Computed values

When cubic Zn3HgS4 [P-43m, no. 215] is calculated with LDA (remark: without LO-TO splitting), the highest optical phonon frequency at Γ is 326 cm^-1.
We ran GGA-PBEsol on HgMg3S2Te2 [P3m1] (remark: without LO-TO splitting) and found that its highest optical phonon frequency at Γ is 357 cm^-1.
When orthorhombic AuF2 (gold(II) fluoride) [Cmce, no. 64] (uniaxial strain ε = +1% along [001]) is calculated with rVV10 (remark: without LO-TO splitting), the highest optical phonon frequency at Γ is 453 cm^-1.
When orthorhombic ScLu3S3O4 [Amm2, no. 38] is calculated with GGA-PBEsol (remark: without LO-TO splitting), the highest optical phonon frequency at Γ is 574 cm^-1.